Computed values

SrPtH4 (Immm)
functional: SevenNet-0 (machine-learned potential)
lowest zone-center optical phonon frequency (negative if imaginary): -109.5 cm-1

AlB4N5 (I-4m2)
functional: r2SCAN
lowest zone-center optical phonon frequency (negative if imaginary): 256.9 cm-1